At the DFT (r2SCAN) level, Ru3PbO8 (C2/m, No. 12) shows a near-Fermi-level density of states (DOS, window half-width ≈ 0.4 eV) of 0.553 states/eV per atom.